[rev-vdW-DF2] elementary step SiH3CH2CHCH2* + * → SiH2CH2CHCH2* + H* on CoSi2(111) with Si termination: dTS(Si-H), breaking bond = 1.72 Å, magnitude of the TS imaginary frequency with the slab atoms held fixed = 427 cm-1, net atomic Bader charges summed over the adsorbate in the transition state = -0.92 e, change in forward activation energy on including zero-point energy = -0.08 eV
[rev-vdW-DF2] elementary step cyclo[CH(SiH2)CHCHCHCH]_ads → cyclo[CH(SiH)CHCHCHCH]_ads + H_ads at the Si-terminated Mo3Si(110) surface: dTS(Si-H), breaking bond = 2.29 Å, magnitude of the TS imaginary frequency with the slab atoms held fixed = 441 cm-1, net atomic Bader charges summed over the adsorbate in the transition state = -0.31 e, change in forward activation energy on including zero-point energy = -0.04 eV
[rev-vdW-DF2] elementary step SiH3N(CH3)2* + * → SiH2N(CH3)2* + H* on Mo(321) (remark: it probably has a faster way to split): dTS(Si-H), breaking bond = 2.11 Å, magnitude of the TS imaginary frequency with the slab atoms held fixed = 488 cm-1, net atomic Bader charges summed over the adsorbate in the transition state = -0.84 e, change in forward activation energy on including zero-point energy = -0.05 eV
[rev-vdW-DF2] elementary step Si2H6* → SiH3SiH2* + H* on Si-terminated MoSi2(10-11) (hexagonal phase) (remark: the saddle is mainly another motion than the bond's breaking): dTS(Si-H), breaking bond = 1.52 Å, magnitude of the TS imaginary frequency with the slab atoms held fixed = 63 cm-1, net atomic Bader charges summed over the adsorbate in the transition state = -0.03 e, change in forward activation energy on including zero-point energy = -0.01 eV
[rev-vdW-DF2] TiSi(210) surface reaction Si2H6* → SiH3SiH2* + H* (Si-terminated slab, cell edges b < c < a) (remark: the barrier may be far too high, as the path may not begin at the reactant's lowest pose): dTS(Si-H), breaking bond = 2.07 Å, magnitude of the TS imaginary frequency with the slab atoms held fixed = 628 cm-1, net atomic Bader charges summed over the adsorbate in the transition state = -0.77 e, change in forward activation energy on including zero-point energy = -0.11 eV
[rev-vdW-DF2] SiH2F2(ads) → SiHF2(ads) + H(ads) on NiSi(111) with mixed Ni/Si termination: dTS(Si-H), breaking bond = 1.56 Å, magnitude of the TS imaginary frequency with the slab atoms held fixed = 32 cm-1, net atomic Bader charges summed over the adsorbate in the transition state = -0.05 e, change in forward activation energy on including zero-point energy = -0.01 eV
[rev-vdW-DF2] surface reaction SiHOCH(CH3)2(ads) → SiOCH(CH3)2(ads) + H(ads) on C49-TiSi2(021) with Si termination (lattice parameters a < c < b): dTS(Si-H), breaking bond = 2.17 Å, magnitude of the TS imaginary frequency with the slab atoms held fixed = 629 cm-1, net atomic Bader charges summed over the adsorbate in the transition state = -0.38 e, change in forward activation energy on including zero-point energy = -0.08 eV
[rev-vdW-DF2] surface decomposition of SiHCl* to SiCl* + H* on the Si termination of tetragonal-phase WSi2(112) (remark: the barrier may be too low, as DFT didn't follow the whole path): dTS(Si-H), breaking bond = 2.00 Å, magnitude of the TS imaginary frequency with the slab atoms held fixed = 388 cm-1, net atomic Bader charges summed over the adsorbate in the transition state = -0.33 e, change in forward activation energy on including zero-point energy = -0.05 eV
[rev-vdW-DF2] elementary step SiHCl* + * → SiCl* + H* on Ni(111) (remark: the saddle is mainly another motion than the bond's breaking): dTS(Si-H), breaking bond = 1.52 Å, magnitude of the TS imaginary frequency with the slab atoms held fixed = 67 cm-1, net atomic Bader charges summed over the adsorbate in the transition state = 0.32 e, change in forward activation energy on including zero-point energy = -0.02 eV
[rev-vdW-DF2] H loss from adsorbed SiH2Cl2 to give SiHCl2* and H* on the Co/Si termination of CoSi(100) after preadsorption of 8.5 Cl atoms nm⁻², simulation cell of 1.17 nm² in the surface plane (remark: the surface itself rearranges; getting through the layer probably has a higher barrier): dTS(Si-H), breaking bond = 2.12 Å, magnitude of the TS imaginary frequency with the slab atoms held fixed = 425 cm-1, net atomic Bader charges summed over the adsorbate in the transition state = -0.05 e, change in forward activation energy on including zero-point energy = -0.07 eV
[rev-vdW-DF2] IrSi(011) surface reaction cyclo[CH(SiH3)CHCHCHCH]* → cyclo[CH(SiH2)CHCHCHCH]* + H* (silicon termination, unit cell with b < a < c) (remark: it probably has a faster way to split; DFT didn't follow the whole path): dTS(Si-H), breaking bond = 1.67 Å, magnitude of the TS imaginary frequency with the slab atoms held fixed = 91 cm-1, net atomic Bader charges summed over the adsorbate in the transition state = -0.96 e, change in forward activation energy on including zero-point energy = -0.10 eV
[rev-vdW-DF2] elementary step cyclo[CH(SiH3)CHCHCHCH]_ads → cyclo[CH(SiH2)CHCHCHCH]_ads + H_ads at the Si-terminated NiSi2(111) surface: dTS(Si-H), breaking bond = 1.77 Å, magnitude of the TS imaginary frequency with the slab atoms held fixed = 767 cm-1, net atomic Bader charges summed over the adsorbate in the transition state = -1.22 e, change in forward activation energy on including zero-point energy = -0.07 eV
[rev-vdW-DF2] surface reaction SiH2I* → SiHI* + H* on the Si-terminated MnP-type RhSi(011) surface (axes b < a < c): dTS(Si-H), breaking bond = 2.39 Å, magnitude of the TS imaginary frequency with the slab atoms held fixed = 446 cm-1, net atomic Bader charges summed over the adsorbate in the transition state = 0.34 e, change in forward activation energy on including zero-point energy = -0.07 eV
[rev-vdW-DF2] reaction SiH3I* → SiH2I* + H* on Si-terminated ZrSi2(021) (axes c < a < b): dTS(Si-H), breaking bond = 1.81 Å, magnitude of the TS imaginary frequency with the slab atoms held fixed = 321 cm-1, net atomic Bader charges summed over the adsorbate in the transition state = -0.45 e, change in forward activation energy on including zero-point energy = -0.09 eV
[rev-vdW-DF2] bond-breaking step SiH4* → SiH3* + H* on silicon-precovered iridium (111), 7.8 Si nm⁻², simulation cell of 1.03 nm² in the surface plane: dTS(Si-H), breaking bond = 1.65 Å, magnitude of the TS imaginary frequency with the slab atoms held fixed = 257 cm-1, net atomic Bader charges summed over the adsorbate in the transition state = -0.09 e, change in forward activation energy on including zero-point energy = -0.07 eV
[rev-vdW-DF2] elementary step SiHCl2* + * → SiCl2* + H* on NbSi2(10-12) with Si termination: dTS(Si-H), breaking bond = 2.16 Å, magnitude of the TS imaginary frequency with the slab atoms held fixed = 717 cm-1, net atomic Bader charges summed over the adsorbate in the transition state = -0.69 e, change in forward activation energy on including zero-point energy = -0.09 eV
[rev-vdW-DF2] the reaction Si2H6* → SiH3SiH2* + H* on Rh(111) precovered with 4.0 Cl per nm², 1.01 nm² cell (remark: the saddle is mainly another motion than the bond's breaking): dTS(Si-H), breaking bond = 1.57 Å, magnitude of the TS imaginary frequency with the slab atoms held fixed = 29 cm-1, net atomic Bader charges summed over the adsorbate in the transition state = 0.11 e, change in forward activation energy on including zero-point energy = 0.02 eV
[rev-vdW-DF2] the reaction SiHOH* → SiOH* + H* on Ru(10-11): dTS(Si-H), breaking bond = 2.22 Å, magnitude of the TS imaginary frequency with the slab atoms held fixed = 238 cm-1, net atomic Bader charges summed over the adsorbate in the transition state = 0.41 e
[rev-vdW-DF2] SiHCl2* ⟶ SiCl2* + H* at the Ni-terminated (100) facet of δ-phase Ni2Si (lattice constants b < a < c): dTS(Si-H), breaking bond = 2.29 Å, magnitude of the TS imaginary frequency with the slab atoms held fixed = 489 cm-1, net atomic Bader charges summed over the adsorbate in the transition state = 0.01 e, change in forward activation energy on including zero-point energy = -0.06 eV
[rev-vdW-DF2] elementary step SiH2Cl2* + * → SiHCl2* + H* on W(110) (remark: it probably has a faster way to split): dTS(Si-H), breaking bond = 2.00 Å, magnitude of the TS imaginary frequency with the slab atoms held fixed = 508 cm-1, net atomic Bader charges summed over the adsorbate in the transition state = -0.84 e, change in forward activation energy on including zero-point energy = -0.05 eV
[rev-vdW-DF2] the reaction SiHN(CH3)2* → SiN(CH3)2* + H* on Si-terminated HfSi(210) (axes b < c < a): dTS(Si-H), breaking bond = 2.10 Å, magnitude of the TS imaginary frequency with the slab atoms held fixed = 814 cm-1, net atomic Bader charges summed over the adsorbate in the transition state = -0.67 e, change in forward activation energy on including zero-point energy = -0.09 eV